DFT results

With r2SCAN+U, we obtain for the (001) surface of Sr2CoF6 (P21/c) (ending in F over Sr2F2, from the bulk band edges) an ionisation energy of 6.7 eV. Calculations on the gold–tin anti-site defect pair in AuSn (Cmcm) (charge: 0) with r²SCAN yield a close anti-site pair energy of 0.70 eV. Calculations on the (100) surface of BaNi2Ge2 (Pnma) (ending in 2 Ge over BaNi2) with r²SCAN yield an outward displacement of the outermost Ge atoms relative to the slab centre of 0.09 angstrom. With r²SCAN, we obtain for a vacant La site in hexagonal La2O3 (remark: the host may rearrange around v_La(0); the host may rearrange around v_La(-1)) a (-1/0) defect level above the top of the valence band of 0.44 eV. With r²SCAN, we obtain for electron self-trapping in Ag2GaBSe4 (I-4) (remark: no self-trapped carrier was found) a stabilisation energy of the self-trapped state of 0.00 eV. Calculations on a N atom occupying a Se lattice site in Al2GeSe (I-42d) (in the growth that favours it most) with r2SCAN with HSE06 band edges yield a defect formation energy E^f for a mid-gap Fermi level of 2.08 eV. With PBE0, we obtain for the H interstitial paired with a vacant O site in α-quartz GeO2 (P3121) a complex binding energy (> 0 is attractive) for Va_O^0 + H_i^+1 ⇌ (Va_O-H_i)^+1 of 0.25 eV. Calculations on a F atom occupying an O lattice site paired with a C atom occupying an O lattice site in monoclinic HfO2 with r²SCAN yield a (+2/+4) defect level above the top of the valence band of 1.77 eV and a (-1/+2) defect level above the top of the valence band of 1.96 eV. Calculations on I on Te's site in Sc2Te3 (Fddd) (site 32h at 0.12 0.37 0.54) with r2SCAN+rVV10 with HSE06 band edges yield a (0/+1) defect level above the top of the valence band of 0.59 eV and a (0/+1) defect level below the bottom of the conduction band of 0.01 eV. With r²SCAN, we obtain for the (110) Th3In5 surface (Cmcm) (top layer In, then Th) a work function of 3.8 eV. With r²SCAN, we obtain for the (101) ZnIn4Ga surface (I422) (top layer a half-occupied layer of Ga, then In) a surface energy of 0.4 J/m2. With HSE, we obtain for the H interstitial paired with a N atom occupying an O lattice site in anatase TiO2 (I41/amd) (remark: N_O–H_i(+6) may not be converged) a (0/+6) defect level above the top of the valence band of 2.00 eV and a (0/+6) defect level below the bottom of the conduction band of 1.65 eV. Calculations on the (111) surface of CsCl-type CoSi (Pm-3m) (ending in half a plane of Si over Co) with r²SCAN yield a local magnetic moment of the topmost Co atoms of 0.69 μB. With r²SCAN, we obtain for Mg on Al's site next to S on N's site in wurtzite AlN (P63mc) an energy of the lowest-lying structure found with net charge 0 and pair distance 3.08 Å, referenced to the closest pair of 0.05 eV, an energy of the lowest-lying structure found with net charge 0 and pair distance 3.64 Å, referenced to the closest pair of 0.24 eV and an energy of the lowest-lying structure found with net charge 0 and pair distance 4.37 Å, referenced to the closest pair of 0.33 eV. With r²SCAN, we obtain for the (110) NpPt surface (Cmcm) (top layer Np, then Pt) an outward displacement of the outermost Np atoms relative to the slab centre of -0.14 angstrom. Calculations on the (101) scheelite-type LiScF4 surface (top layer F, then Li, from the bulk band edges) with r²SCAN yield an ionisation energy of 9.7 eV.